DFT results

V_Si near the interface of Si₀.₇₅Ge₀.₂₅ grown pseudomorphically on Si(001), d = 7.5 Å into Si from interface 1, 4 bonded Si neighbours by HISS (remark: one site in one model; shallow levels aren't counted) => stable charge state at the VBM of Si₀.₇₅Ge₀.₂₅ 1 e, equilibrium charge state with EF at the conduction band edge of Si₀.₇₅Ge₀.₂₅ -2 e
threefold-coordinated Ge with two Si and one Ge neighbours and an unpaired dangling bond, near SiO₂ on relaxed Si₀.₇₅Ge₀.₂₅(001), 1.4 Å deep in Si₀.₇₅Ge₀.₂₅, measured from interface 1 by r2SCAN (remark: one site in one model; shallow levels aren't counted) => stable charge state at the VBM of Si₀.₇₅Ge₀.₂₅ 0.00 e, equilibrium charge state with EF at the conduction band edge of Si₀.₇₅Ge₀.₂₅ -1 e